Calculated properties

Compound & Space group & Theory & Result \\
\hline
AgAu$_4$Sb & Cmmm & DFT-r2SCAN & volume-normalized absorption cross section of a small nanosphere in water (400–700 nm) 16 μm²/μm³; volume-normalized absorption cross section of a small nanosphere in water (700–1350 nm) 3.9 μm²/μm³ \\
Cu$_2$PuO$_2$(PO$_4$)$_2$ & C2/m & r2SCAN+U & 3d-projected electron count per Cu site in the occupied bands 9.2; Cu 3d-band center vs. VBM (occupied states) -3.50 eV; 6d-projected electron count per Pu site in the occupied bands 1.5; Pu 6d-band center vs. VBM (occupied states) -3.86 eV; 5f-projected electron count per Pu site in the occupied bands 4.8; Pu 5f-band center vs. VBM (occupied states) -1.51 eV \\